Simulation summary

H interstitial in amorphous In-Ge-O (In:Ge = 5:1), 155-atom supercell, sample 4, E$_F$ at the CBM, referenced to ½H$_2$
functional: HSE06 hybrid DFT
remark: a learned potential made the glass; not checked against measurements
formation energy at the most stable site (charge +1): -1.40 eV
formation energy at the most stable site (charge -1, counting only the hydride at -1): 0.78 eV